Computed values

At the r²SCAN level, a Ga atom (bonded to 5 O; 2.81 Å from the defect) at interstitial H (charge -1; as H on metal; nearest metals Ga at 1.7 Å, Ga at 1.9 Å, Ga at 2.8 Å, Ga at 3.2 Å and Ga at 3.3 Å) in non-crystalline Ga$_{2}$O$_{3}$ (remark: not checked against measurements; a learned potential made the glass; usually not the lowest form at this charge; without the cell's charged background, about 0.2 eV higher per unit of positive charge; with the core hole its sign may differ) shows a Ga 1s BE shift (initial state only) vs. mean Ga BE of the defect-free film of 0.05 eV and an initial-state Ga 1s core-level binding energy shift relative to the same atom in the defect-free structure of -0.23 eV.
At the r²SCAN level, a Ga atom (neighbours O at 1.82, 1.86, 1.90 and 1.94 Å; nearest metal Ga at 2.94 Å; 2.2 Å from the defect) at an O vacancy (charge +2; the missing O was bonded to 3 Ga; nearest metals Ga at 2.2 Å, Ga at 2.3 Å, Ga at 2.4 Å, Ga at 2.9 Å and Ga at 3.3 Å) in amorphous Ga-Zn-O with Ga:Zn = 5:1 (remark: not checked against measurements; a learned potential made the glass; without the cell's charged background, about 0.2 eV higher per unit of positive charge; with the core hole its sign may differ) shows a Ga 1s BE shift (initial state only) vs. mean Ga BE of the defect-free film of 0.51 eV and an initial-state Ga 1s core-level binding energy shift relative to the same atom in the defect-free structure of 0.81 eV.
At the r²SCAN level, a Ga atom (bonded to 4 O; 3.33 Å from the defect) at interstitial H (charge -1; as H on metal; nearest metals Ga at 1.5 Å, Ga at 3.3 Å, Zn at 3.3 Å, Ga at 3.3 Å and Ga at 3.4 Å) in amorphous Ga-Zn-O with Ga:Zn = 2:1 (remark: not checked against measurements; a learned potential made the glass; usually not the lowest form at this charge; includes a lasting rearrangement of the glass; without the cell's charged background, about 0.2 eV higher per unit of positive charge; with the core hole its sign may differ) shows a Ga 1s BE shift (initial state only) vs. mean Ga BE of the defect-free film of -0.44 eV and an initial-state Ga 1s core-level binding energy shift relative to the same atom in the defect-free structure of -0.14 eV.
At the r²SCAN level, a Ga atom (bonded to 4 O; 3.93 Å from the defect) at an O vacancy holding one H (charge +1; as H on metal; the missing O was bonded to 3 Ga; nearest metals Ga at 2.0 Å, Ga at 2.1 Å, Ga at 2.2 Å, In at 3.5 Å and In at 3.7 Å) in amorphous In-Ga-O with In:Ga = 1:5 (remark: not checked against measurements; a learned potential made the glass; without the cell's charged background, about 0.2 eV higher per unit of positive charge; with the core hole its sign may differ) shows a Ga 1s BE shift (initial state only) vs. mean Ga BE of the defect-free film of 0.28 eV and an initial-state Ga 1s core-level binding energy shift relative to the same atom in the defect-free structure of -0.01 eV.
According to r²SCAN, a Ga atom (bonded to 5 O; 3.79 Å from the defect) at an O vacancy with one H 4.0 Å away (charge -1; as H on metal; the missing O was bonded to 2 Ga and 2 Zn; the metals nearest to the vacant site are Ga at 1.3 Å, Zn at 1.8 Å, Zn at 2.1 Å, Zn at 3.2 Å and Zn at 3.4 Å) in amorphous Ga-Zn-O with Ga:Zn = 1:1 (remark: not checked against measurements; a learned potential made the glass; metals trap two of the electrons; without the cell's charged background, about 0.2 eV higher per unit of positive charge; with the core hole its sign may differ) has a Ga 1s BE shift (initial state only) vs. mean Ga BE of the defect-free film of -0.49 eV and an initial-state Ga 1s core-level binding energy shift relative to the same atom in the defect-free structure of -0.10 eV.
According to r²SCAN, a Ga atom (with a share of the trapped electrons; neighbours O at 1.87, 1.92 and 1.95 Å; nearest metal Ga at 2.49 Å; 3.81 Å from the defect) at interstitial H (charge -1; as a hydroxyl; nearest metals Ga at 2.4 Å, In at 2.6 Å, Ga at 2.7 Å, Ga at 2.8 Å and Ga at 3.1 Å) in amorphous In-Ga-O with In:Ga = 1:2 (remark: not checked against measurements; a learned potential made the glass; metals trap two of the electrons, and in HSE06 such forms are almost never as stable as charge +1; includes a lasting rearrangement of the glass; without the cell's charged background, about 0.2 eV higher per unit of positive charge; with the core hole its sign may differ) has a Ga 1s BE shift (initial state only) vs. mean Ga BE of the defect-free film of -0.01 eV and an initial-state Ga 1s core-level binding energy shift relative to the same atom in the defect-free structure of -0.20 eV.
At the r²SCAN level, a Ga atom (neighbours O at 1.82, 1.83, 1.85 and 1.86 Å; nearest metal Ga at 3.05 Å) in amorphous multicomponent oxide with In, Ga and Zn cations in a mole ratio of 1:4:1 (quenched structure 3, no defects) (remark: not checked against measurements; a learned potential made the glass) shows a Ga 1s BE shift (initial state only) vs. mean Ga BE of the defect-free film of -0.11 eV.